{"compound": "YFe2Si2", "space_group": "I4/mmm", "system": "(105) facet", "method": "r2SCAN", "specific surface energy [J m-2]": 1.83}
{"compound": "Sr3Ir8Ge7Si", "space_group": "Amm2", "system": "(001) facet", "method": "r2SCAN", "specific surface energy [J m-2]": 0.21}
{"compound": "Cs3CaH5", "space_group": "Immm", "system": "(110) facet", "method": "r²SCAN+rVV10", "specific surface energy [J m-2]": 0.26}
{"compound": "Li2MgO2", "space_group": "P42/nmc", "system": "(102) facet", "method": "r2SCAN", "specific surface energy [J m-2]": 0.83}
{"compound": "Ni2PtGa3", "space_group": "P212121", "system": "(110) facet, spin-unpolarized", "method": "r2SCAN", "specific surface energy [J m-2]": 1.53}
{"compound": "Cr2RhO6", "space_group": "Cmmm", "system": "(110) facet", "method": "r2SCAN", "specific surface energy [J m-2]": 1.48}
{"compound": "trinickel phosphide (Ni3P)", "space_group": "Pnma", "system": "(301) facet, spin-unpolarized", "method": "r²SCAN+rVV10", "specific surface energy [J m-2]": 2.18}
{"compound": "Ir2HfIn", "space_group": "Fm-3m", "system": "(210) facet", "method": "PBEsol", "specific surface energy [J m-2]": 1.87}